Computed values

When RuO4 adsorbed on a full inhibitor layer of HCOOH (bound by HCOOH → CHO2* + ½ H2; 6.7 per nm²) on bare copper(111) (cell footprint 1.48 nm², gas pressure set to 10 Pa) is calculated with transition-state theory on rev-vdW-DF2//r2SCAN+rVV10 (remark: not checked against measurements; the inhibitors move aside, over an unknown barrier; with estimated vibrations), the log10 θ$_{eq}$ of the intact molecule at 250 °C, neglecting reactions is -4.2.
When interstitial B diffusion in cubic titanium(IV) carbide in Fm-3m is calculated with r2SCAN + harmonic transition-state theory (remark: not checked against measurements; most of the impurity would be trapped at vacancies, so a measured diffusivity would be lower), the log10 of the diffusion coefficient in m²/s at 100 °C is -23.9, the log10 of the diffusion coefficient in m²/s at 400 °C is -16.1, the log10 of the diffusion coefficient in m²/s at 800 °C is -12.4, the activation energy for diffusion from the Arrhenius slope at 400 °C is 1.30 eV and the log10 of the diffusion pre-exponential factor D$_0$ (m²/s) at 400 °C is -6.3.
When Co(PF3)4 adsorbed on Co/Si-terminated CoSi(100) precovered with 12.8 Si per nm² (1.56 nm² cell) is calculated with RPBE//rev-vdW-DF2 (remark: the same calculation in rev-vdW-DF2 missed its lab check on clean surfaces), the formation energy referenced to solid Co and gas-phase HF, PH$_3$ and H$_2$ is -5.44 eV.
When ZrO$_2$:Sc (6.25 cat%) in the monoclinic P21/c phase with compensating V_O on 1.56% of sites (in-plane lattice fixed to the polar phase's (111) plane at +2% biaxial strain, most stable orientation of this phase, one Zr$_{30}$Sc$_2$O$_{63}$ special quasirandom structure) is calculated with HSE06 on r2SCAN+rVV10 geometries (remark: not checked against measurements), the highest occupied level relative to that of the polar Pca2_1 film, aligned at the anions is -0.22 eV and the conduction band minimum relative to that of the polar Pca21 film (aligned at the anions) is -0.21 eV.